Computed values

DD-PBE0 on HSE06 geometries run on α-alumina (No. 167), N_O-N_O, charge +1, spin 1/2, about C1 symmetry, nucleus: Al with 5 O at 1.84 to 1.99 Å and 1 N at 1.93 Å, 1.93 Å from the atom with the most spin (remark: the sign means little, as η is near 1) finished: quadrupole coupling constant C_Q(²⁷Al) = -4.76 MHz
DD-PBE0 on HSE06 geometries run on AlN (aluminum nitride), C_Al center, charge 0, spin 1/2, about Cs symmetry, nucleus: Al with 4 N at 1.87 to 1.94 Å, 2.62 Å from the atom with the most spin, mean of 2 alike finished: quadrupole coupling constant C_Q(²⁷Al) = 3.94 MHz, net spin within the atom's Voronoi cell = 0.028 electrons